Calculated properties

Task: estimate the HSE06-D3(BJ)//r²SCAN+rVV10 result for the etch reaction CuO(s) + 2 HCl(g) + 2 PMe3(g) → CuCl2(PMe3)2(g) + H2O(g) of bulk crystalline CuO [P21/c] (remark: only r2SCAN+rVV10 has a lab check's verdict; r2SCAN+rVV10 distorts this crystal's cell).
Answer: overall reaction energy per atom removed -2.44 eV

Task: estimate the rev-vdW-DF2//r²SCAN+rVV10 result for a neutral Te atom on Si's site in H-covered Si(001)-2×1, strained by +1.5% in its plane (2.44 nm² cell) (remark: r2SCAN+rVV10 missed its lab check).
Answer: segregation energy from the ninth atomic layer to the top atomic layer (negative if favourable) -0.70 eV, segregation energy from the ninth atomic layer to the second atomic layer (negative if favourable) -0.39 eV, segregation energy from the ninth atomic layer to the third atomic layer (between the dimer rows) (negative if favourable) -0.09 eV, segregation energy from the ninth atomic layer to the fourth atomic layer (between the dimer rows) (negative if favourable) -0.09 eV, segregation energy from the ninth atomic layer to the fourth atomic layer (under a dimer row) (negative if favourable) 0.23 eV and segregation energy from the ninth atomic layer to the sixth atomic layer (negative if favourable) 0.00 eV

Task: estimate the PBE0-D3(BJ)/SMD//B3LYP-D4 with no outer waters result for the aqueous equilibrium [Ag(H2O)5]⁺ + C10H12N2O8⁴⁻ ⇌ [Ag(C10H12N2O8)(H2O)]³⁻ + 4 H2O (ligand, in any protonation state: ethylenediaminetetraacetate) (remark: the same calculation in ωB97M-V/SMD missed its lab check; the method's mean absolute error on like measurements is 10.0 log units; a structure keeps a stray imaginary mode).
Answer: log10 of the binding constant at 25 °C 21.8

Task: estimate the LAK on r²SCAN geometries result for a Zn atom (bonded to 5 O; 3.90 Å from the defect) at an O vacancy holding one H (charge +1; as H on metal; the missing O was bonded to 1 In, 1 Ga and 2 Zn; nearest metals Zn at 1.9 Å, Zn at 2.0 Å, Ga at 2.4 Å, In at 2.4 Å and Zn at 2.9 Å) in a-In–Ga–Zn–O with cation ratio In:Ga:Zn = 1:3:6 (remark: such values missed their lab check; a learned potential made the glass).
Answer: quadrupole coupling C_Q of ⁶⁷Zn 17.4 MHz

Q: What does r²SCAN+rVV10 give for a bilayer of GaSe-type Ga2SSe (S-Ga-Ga-Se from the bottom) on SnS2 sliding from AbC AccA to AbC BaaB stacking (stacking written from the bottom layer up, anion sites capitalized, lattice mismatch fully accommodated by strain) (remark: not checked against measurements)?
A: The interlayer binding energy (in AbC AccA stacking) is 15.23 meV/Å², the sliding barrier (out of AbC AccA stacking) is 15.92 meV per unit cell, the sliding barrier per area (out of AbC AccA stacking) is 1.373 meV/Å² and the sliding barrier (out of AbC BaaB stacking) is 13.59 meV per unit cell.

Task: estimate the harmonic transition-state theory on RPBE//rev-vdW-DF2 result for c-[C(CH2C)CHCHCHCH]* → CHCHCHCHCCH2C* on Ir(100).
Answer: log10 of the forward rate constant in s⁻¹ (200 °C) 1.3, log10 of the forward rate constant in s⁻¹ (300 °C) 3.3, log10 of the forward rate constant in s⁻¹ (400 °C) 4.8 and log10 of the backward rate constant in s⁻¹ (300 °C) 6.7

Task: estimate the r²SCAN result for Ti migration by the vacancy mechanism in RuSi [Pm-3m] (on Ru's site, paired with a vacancy of Ru) (remark: not checked against measurements).
Answer: solute-vacancy binding energy (positive if they attract) 0.11 eV

Task: estimate the PBEsol on HSE06 geometries result for the W-vacancy pair (W_Hf–V_O) in ordered Hf0.5Zr0.5O2 [Pc] (polar orthorhombic phase, Hf and Zr in alternate (001) planes, charge +3, spin 1/2, on the O site with 2 Hf and 2 Zr at a mean 2.19 Å, about C1 symmetry, nucleus: O with 1 W at 1.95 Å, 2 Zr at 2.12 to 2.32 Å and 1 Hf at 2.64 Å, 1.95 Å from the atom with the most spin).
Answer: isotropic ¹⁷O hyperfine coupling a 1.61 MHz, axial ¹⁷O hyperfine coupling b (A∥ = a + 2b) -7.23 MHz, quadrupole coupling eQVzz/h of ¹⁷O 1.85 MHz and net spin on the atom (in its Voronoi cell) 0.059 electrons

Task: estimate the r²SCAN result for Cl on O's site in amorphous In-Ga-Zn oxide (In:Ga:Zn = 4:1:1) (at an O site originally bonded to In at 2.12 Å, In at 2.15 Å, In at 2.17 Å, In at 2.20 Å, Fermi level at the conduction band minimum, against ½Cl2 and ½O2) (remark: a learned potential made the glass; not checked against measurements; one site in one model; includes a lasting rearrangement of the glass).
Answer: formation energy (charge +1) 1.20 eV

Q: What does HISS give for the Si_2O≡Si• dangling bond with added OH, near the HfSiO4/Si(001) interface (0.7 Å below the upper HfSiO4/Si(001) interface (interface 1), in the Si) (remark: one site in one model; the site was built around H, so may be tight; a lower structure may be missing; not checked against measurements)?
A: The binding energy (positive if bound) relative to a free OH radical (charge 0 before and after) is 5.02 eV, the binding energy (positive if bound) relative to a free OH radical (Fermi level at the VBM of Si) is 4.53 eV, the binding energy (positive if bound) relative to a free OH radical (Fermi level at mid-gap of Si) is 5.02 eV and the binding energy (positive if bound) relative to a free OH radical (Fermi level at the CBM of Si) is 5.01 eV.

Q: What does LC-ωPBE-D3(BJ)/SMD//B3LYP-D4 give for F⁻-mediated splitting of SiH2(GeH3)-GeH3 (SiGe model cluster) at its Si–Ge bond under aqueous conditions (no further explicit solvent waters, etchant at 1 M, associative pathway) (remark: this method missed its lab check; the change with temperature is unreliable; rough, as its top isn't a saddle; with so few waters the barrier may be far off; ωB97M-V's barriers for Ge and SiGe are far above those from measured etch rates)?
A: The log10 of the Eyring rate per bond in s⁻¹ (80 °C, 1 mol/L of etchant) is 7.2.

Q: What does r²SCAN+rVV10 give for the etch step (*O)3SiF + HF(g) + H2O(g) → (*O)2SiF2 + *OH + H2O(g) (HF breaking the Si-O back bond, with H2O as the proton's relay; biaxially strained by +2%) on α-cristobalite SiO2(101) with 4.9 single silanols per nm² (1.70 nm² cell) (remark: this method missed its lab check on barriers; a higher saddle may lie on the way; a lower path may exist)?
A: The activation barrier (from the adsorbed state) is 1.14 eV, the transition-state energy (relative to the separated reactants) is -0.21 eV and the reverse barrier (from the adsorbed products) is 0.54 eV.

Q: What does r²SCAN+rVV10 give for an N atom (in H3NSi3; bonded to 3 Si, and to 2 Ta of the surface) of reacted trisilylamine (split into H3NSi3 (on Ta) and 6 × H (on Ta)) on clean Ta(110) surface (adsorbate coverage of 0.81 per nm²) (remark: other products may be lower)?
A: The shortest bond length N-Si is 1.79 Å, the longest bond length N-Si is 1.91 Å, the shortest bond length N-Ta (to the surface) is 2.23 Å, the longest bond length N-Ta (to the surface) is 2.28 Å and the height above the adsorbate-free surface's top heavy atom is 1.8 Å.

Task: estimate the optB88-vdW//rev-vdW-DF2 result for RuF5 on C2H5-precovered Ru(0001) (4.9 C2H5/nm²) (lateral cell area: 1.02 nm²) (remark: the same calculation in rev-vdW-DF2 missed its lab check on clean surfaces; the layer rearranges into a higher form than its reference, and a lower one may exist; the layer has a lower arrangement that the search missed; the search may have missed a lower arrangement of the layer).
Answer: adsorption energy (negative if bound) -4.62 eV and change in adsorption energy from the clean surface (positive if weaker) -0.11 eV

Task: estimate the HISS result for the B-Si pair (B_Si–Si_N) in beta-Si3N4 [P63/m] (N site surrounded by 3 Si atoms averaging 1.74 Å away, m_tot(q = -1) = 1 μB, m_tot(q = -2) = 0 μB, q = -1 not in its ground-state configuration) (remark: one charge is never the lowest (negative U); the same atoms are lower as another defect; such values missed their lab check).
Answer: vertical emission energy if radiative (electron capture at charge -1) 1.43 eV, vertical photoionization energy (electron release from charge -2) 3.36 eV, vertical emission energy if radiative (hole capture at charge -2) 3.26 eV and vertical photoionization energy (hole release from charge -1) 5.19 eV

Q: What does a mean-field microkinetic model on r²SCAN+rVV10//rev-vdW-DF2 (worse than guessing on published processes) give for thermal ALD of TiSi2 on Si/Ti-terminated C54-TiSi2(131) (axes a < b < c) from TiCpCl3, then Si2H6 (doses: 10 Pa for 2 s then 100 Pa for 10 s, with 5 s purges) (remark: this model missed its lab check; the model has no sink for the precursor's carbon, so any that stays limits growth; saturation is unsure, as dense layers rebuild the surface; no growth of TiSi2, with solid SiC favoured; that may be false, as this functional puts deposition too far uphill; not yet steady)?
A: The net Si growth per cycle (400 °C) is 0.00 atoms/nm² and the net Ti growth per cycle (400 °C) is 0.00 atoms/nm².

Task: estimate the HSE06 on r²SCAN+rVV10 geometries result for layered hexagonal (held flat) Zn0.67Mg0.33O with Ga on 8.33% of the cation sites and compensating vacancies on 4.17% of the cation sites (stress-free, one quasi-random Zn26Mg16Ga4O48 cell) (remark: not checked against measurements).
Answer: highest filled level relative to the wurtzite phase's (aligned at the anions) -0.43 eV and lowest empty level relative to the wurtzite phase's (aligned at the anions) 0.09 eV

Q: What does GGA-PBEsol give for B1-phase AlN with Be occupying 16.7% and Sn occupying 16.7% of cation sites (zero external stress, random alloy modelled by one Al32Be8Sn8N48 SQS) (remark: the same calculation in r2SCAN+rVV10 missed its lab check)?
A: The energy relative to the wurtzite phase is 350.6 meV per formula unit.

Task: estimate the PBEsol ΔSCF on HSE06 geometries result for an O atom (bonded to 2 Si at 1.63 to 1.66 Å with an angle of 164°; 3.5 Å from the defect's centre; 1.0 Å into the amorphous SiO2 from the interface at the Si face (0001) of 4H-SiC) at an O vacancy with added F (charge 0; spin moment 1 μB; 1.0 Å into the amorphous SiO2 from the interface at the Si face (0001) of 4H-SiC) in a stack of SiO2 on the polar faces of 4H-SiC (remark: atoms' shifts narrowly missed their lab check; one small model of the interface).
Answer: initial-state part of the O 1s shift (relative to the same atom without the defect) 0.08 eV and final-state (screening) part of the O 1s shift (relative to the same atom without the defect) -0.04 eV

Task: estimate the HSE06 on r²SCAN geometries result for indium interstitial in amorphous Ga2O3 (charge state +3, EF at midgap, averaged over the lowest-energy site of each cell) (remark: not checked against measurements; a learned potential made the glass).
Answer: solution energy (against a free In atom) -5.03 eV

Q: What does r²SCAN give for an O atom (bonded to 2 Ga and 1 Zn; 3.40 Å from the defect) at interstitial H (charge +1; as a hydroxyl; nearest metals Ga at 2.3 Å, Ga at 2.5 Å, Ga at 2.5 Å, Ga at 2.7 Å and Zn at 2.8 Å) in gallium zinc oxide (amorphous, 2 Ga per 1 Zn) (remark: not checked against measurements; a learned potential made the glass; includes a lasting rearrangement of the glass; without the cell's charged background, about 0.2 eV higher per unit of positive charge; with the core hole its sign may differ)?
A: The initial-state O 1s binding-energy shift (relative to its element's mean in the defect-free film) is 0.09 eV and the initial-state O 1s binding-energy shift (relative to the same atom without the defect) is 0.08 eV.

Task: estimate the r²SCAN result for a Ga atom (bonded to 4 O; to 5 O without the defect; 3.62 Å from the defect) at interstitial H (charge -1; as H on metal; nearest metals Ga at 1.7 Å, Zn at 1.7 Å, Ga at 2.4 Å, In at 2.9 Å and In at 2.9 Å) in a-In–Ga–Zn–O with cation ratio In:Ga:Zn = 3:2:1 (remark: such values missed their lab check; a learned potential made the glass; usually not the lowest form at this charge).
Answer: quadrupole coupling C_Q of ⁷¹Ga 12.4 MHz and field-gradient asymmetry η 0.43

Task: estimate the r²SCAN+rVV10 result for Si-substituted perovskite SrZrO3 (1 Si on Zr sites per 8 formula units) (R-3 phase, no external stress) (remark: not checked against measurements).
Answer: share of O in the valence band edge 0.97, share of Zr in the conduction band edge 0.81, share of Sr in the conduction band edge 0.11 and share of O in the conduction band edge 0.08

Task: estimate the r²SCAN result for a Ga atom (bonded to 5 O; 3.84 Å from the defect) at interstitial H (charge -1; as H on metal; nearest metals Ga at 1.6 Å, Ga at 2.5 Å, Ga at 3.0 Å, Ga at 3.2 Å and Ga at 3.3 Å) in amorphous Ga2O3 (remark: such values missed their lab check; a learned potential made the glass; usually not the lowest form at this charge; includes a lasting rearrangement of the glass).
Answer: quadrupole coupling C_Q of ⁷¹Ga -9.4 MHz and field-gradient asymmetry η 0.74

Task: estimate the DD-r²SCAN result for the N-H pair (N_O–H_i) in zircon-type HfSiO4 (most favourable atomic arrangement for each defect charge) (remark: not checked against measurements).
Answer: relaxation volume (charge +2, Fermi level at the valence band top) 4.3 Å³, relaxation volume (charge +2, Fermi level at the conduction band bottom) 12.0 Å³, slope of the formation energy with tensile biaxial strain in the (001) plane (charge +2, Fermi level at the valence band top) -45 meV/%, slope of the formation energy with tensile strain under uniaxial stress along [100] (charge +2, Fermi level at the valence band top, minimum over orientations) -48 meV/% and slope of the formation energy with tensile strain under uniaxial stress along [100] (charge +2, Fermi level at the valence band top, maximum over orientations) 5 meV/%

Task: estimate the r²SCAN result for Cd replacing Y (Cd_Y) in YAG (Y3Al5O12) [Ia-3d].
Answer: unpaired electrons (charge 0) 1 and unpaired electrons (charge -1) 0.0

Q: What does HSE06 on r²SCAN geometries give for an O atom (bonded to 2 In and 2 Zn; 2.65 Å from the defect) at an O vacancy with two H 4.3 Å away (charge 0; as two H on metals; the missing O was bonded to 4 In; the metals nearest to the vacant site are In at 2.2 Å, In at 2.7 Å, In at 2.7 Å, In at 2.9 Å and Zn at 3.0 Å) in indium zinc oxide (amorphous, 1 In per 2 Zn) (remark: such values missed their lab check; a learned potential made the glass; includes a lasting rearrangement of the glass)?
A: The quadrupole coupling C_Q of ¹⁷O is 2.90 MHz.

Q: What does LAK on r²SCAN geometries give for an O atom (bonded to 3 In; 3.99 Å from the defect) at interstitial H (charge -1; as H on metal; nearest metals Zn at 1.7 Å, In at 1.9 Å, Zn at 2.6 Å, In at 3.2 Å and In at 3.3 Å) in amorphous In-Ga-Zn oxide (In:Ga:Zn = 5:1:3) (remark: such values missed their lab check; a learned potential made the glass; usually not the lowest form at this charge; includes a lasting rearrangement of the glass)?
A: The quadrupole coupling C_Q of ¹⁷O is 3.73 MHz.

Q: What does optB88-vdW//rev-vdW-DF2 give for Si2H6 adsorbed on the PF3-precovered (4.3 nm⁻²), Co/Si-terminated CoSi(100) surface (lateral cell area: 1.17 nm²) (remark: the same calculation in rev-vdW-DF2 missed its lab check on clean surfaces)?
A: The adsorption energy (negative if bound) is -1.18 eV.

Task: estimate the r²SCAN-D4//ωB97X-D3(BJ) result for gaseous SbCl3(thf) (name: trichloro(tetrahydrofuran)antimony) (remark: not checked against measurements).
Answer: vertical ionization energy 9.29 eV, adiabatic ionization energy 8.87 eV, vertical electron affinity 0.23 eV, adiabatic electron affinity (the anion is in loosely held pieces) 1.77 eV and anion vertical detachment energy (the anion is in loosely held pieces) 3.56 eV

Q: What does PBEsol ΔSCF on r²SCAN+rVV10 geometries give for a surface Hf atom (bonded to 7 O; 1.5 Å below the adsorbate-free surface's top heavy atom) beside intact adsorbed WCl6 on hydroxylated m-HfO2(-111) slab with 2.3 singly coordinated and 2.3 bridge-bonded OH groups per nm² of surface (adsorbate coverage of 0.76 per nm²) (remark: its lab check passed, but had no case like this; its calibration, in a metal, may not carry over; at best metastable, as a reacted form is lower; a bond of the surface opens; less sure for a transition metal in a compound)?
A: The core-level Hf 4f7/2 binding energy (from the vacuum level of the adsorbate-free surface, calibrated to one measured line) is 20.71 eV.

Q: What does PBEsol ΔSCF on r²SCAN+rVV10 geometries give for a C atom (in C5H16NSi, which has no bond to the surface; bonded to 3 H and N; one of 2 alike) of reacted SiMe3(NMe2) (turned into C5H16NSi (with H from the slab, with no bond to the surface)) on zb-ZnS(110) with one H2S per outermost Zn, 1/3 dissociated into SH + H (adsorbate coverage of 0.82 per nm²) (remark: its lab check passed, but had no case like this; the surface is metastable, as it has a lower form; other products may be lower)?
A: The core-level C 1s binding energy (from the vacuum level of the adsorbate-free surface, calibrated to one measured line) is 291.57 eV.